PBE0-D3(BJ) predicts that the gas-phase reaction RhBr3 → RhBr2 + Br (remark: a ground state's spin is unsure) has a length of the Rh-Br bond to the dissociating ligand before dissociation of 2.287 Å, a sum of Wiberg-Mayer bond orders to the leaving ligand of 0.92, a relaxed force constant of the bond that breaks of 244 N/m, a sum of Bader atomic charges over the leaving ligand in the reactant of -0.22 e and a D_e (frozen fragment geometries) of 244 kJ mol⁻¹.